the gas-phase ligand exchange SnCl2 + AlI3 → SnClI + AlClI2
functional: ωB97X-D3(BJ)
distance between the Sn and Cl atoms of the reacting bond in the first reactant: 2.35 angstrom
Mayer bond order of the reacting Sn-Cl bond in the first reactant: 1.01
Hirshfeld charge of Sn in the first reactant: 0.49 e
length of the reacting Al–I bond in the second reactant: 2.43 angstrom
MBO of the reacting Al–I bond in reactant 2: 1.29
Hirshfeld atomic charge q(Al) in the second reactant: 0.35 e

gaseous WOCl3, name: trichlorooxotungsten
functional: binary-encounter-Bethe (BEB) theory on G0W0 levels//ωB97X-D3(BJ)
remark: not checked against measurements
maximum total electron ionization cross section σ_max: 15.8 Å²
incident electron energy at maximum ionization cross section: 74 eV

F-terminated m-HfO2(-111) (18.3 F nm⁻²), reaction Hf* + 4 F* + 4 Ga(NMe2)3(g) → Hf vacancy + Hf(NMe2)4(g) + 4 GaF(NMe2)2(g) at a top Hf atom (originally bonded to 6 F; already out on the surface, 6.3 Å from its lattice site), reconstructed surface, 1.31 nm² cell
functional: rev-vdW-DF2//r2SCAN+rVV10
remark: r2SCAN+rVV10 missed its lab check on which materials etch; the surface has many rebuilt forms, and lower ones may exist; the surface is metastable, as it has a lower form
overall ΔE per removed atom: 3.81 eV

wurtzite GaN (space group P63mc), Mn on Ga's site next to P on N's site, charge +2, spin 1, about C3v symmetry
functional: HSE06
combined contribution of all gallium atoms to the net spin magnetisation: 0.09 electrons
combined contribution of all manganese atoms to the net spin magnetisation: 2.36 electrons
combined contribution of all nitrogen atoms to the net spin magnetisation: -0.32 electrons
combined contribution of all phosphorus atoms to the net spin magnetisation: -0.13 electrons

GaAlAs2 in the P-4m2 structure with 12.5% Cd occupancy of the Al sublattice (1.4×10²¹ cm⁻³), atomically ordered alloy, neutral dopants on a regular lattice, r2SCAN cell of the dopant-free crystal, SOC off
functional: HSE06 on r2SCAN geometries
remark: this method missed its lab check
c-axis optical effective mass of the pure host with the Fermi level rigidly shifted to give the same hole density: 0.493 mₑ
Drude optical mass transverse to c for the rigid valence bands of the undoped host with the same number of holes: 0.495 mₑ

adsorbate-free ZrN(100), ordered monolayer of the thiol C12H26S (R-SH → RS* + ½ H2, R = dodecyl), 3.18 molecules/nm², 1 per cell
functional: optB88-vdW on rev-vdW-DF2 geometries
remark: not checked against measurements
SAM formation energy per molecule vs the unfunctionalized surface and gas-phase precursor (negative if exothermic): -3.31 eV

Ge(100)(2×1) with two Br atoms per dimer (one on each Ge), etch step (*Ge)GeBr3 + Cl2(g) → *GeCl + GeBr3Cl(g) (Cl2 breaking the last Ge-Ge back bond; once the site has reacted with 2 Br2), lateral cell size: 1.28 nm²
functional: r2SCAN+rVV10
remark: includes the strain of a crowded layer; may include the relief of strain in an etched pit
ΔE_ZPE (separated reactants → separated products): 0.03 eV

Si–Si bond scission by NH2O⁻ in water for the silicon model cluster Si(SiH3)3–SiH3, 1 M etchant, 3 more waters treated explicitly, associative channel
functional: ωB97M-V/SMD//B3LYP-D4
remark: this method missed its lab check
overall free-energy barrier ΔG‡ (25 °C, largest climb from the reactants or any earlier minimum): 88.3 kJ mol⁻¹
log10 of the Eyring rate constant per bond (s⁻¹) at 25 °C and 1 M etchant: -2.7
common logarithm of the per-bond second-order rate constant k2 in L mol⁻¹ s⁻¹ (Eyring theory, 25 °C, infinite dilution): -2.7